- LaAgZnTeO6 (P21), temperature: 300: Boltzmann equation in r2SCAN directionally averaged lattice contribution to the thermal conductivity at 300 K (DFT, r2SCAN) 1.77 W/(m K), lattice thermal conductivity along the least conductive direction at 300 K (BTE, r2SCAN) 1.46 W/(m K), lattice thermal conductivity anisotropy ratio κ_max/κ_min at 300 K (BTE, r2SCAN) 1.35, mean fractional phonon linewidth ⟨Γ/ω⟩ at T = 300 K from r²SCAN 5.1 %, off-diagonal share of the lattice thermal conductivity at 300 K from r2SCAN Boltzmann transport 25.36 %
- Ag2CuAsS4 (I-42m): DFT-HSE06 ΔEf -0.18 eV/atom
- AlSb (Pbam): r2SCAN+rVV10 mass per unit volume 4.15 g/cm^3, E_compound − E_competing phases 48 meV per atom, E_coh per atom 3.46 eV/atom [experiment: AlSb (zincblende, F-43m): density = 4.29 g/cm³ (300 K), cohesive energy = 165 kcal/mol]
- HoTa3O6 (P6322): DFT-HSE06 (remark: 4f levels left out) calculated band gap 2.32 eV